Simulation summary

ωB97M-V//ωB97X-D3(BJ) predicts that the gas-phase dissociative electron attachment e⁻ + Si(O)MeF → Si(O)Me + F⁻ (remark: not checked against measurements) has a thermochemical threshold energy at 0 K of 3.10 eV.